First-principles data

Within HISS, SrCuMnSe3 (P21/m) is found to have a calculated band-gap energy of 0.0 eV.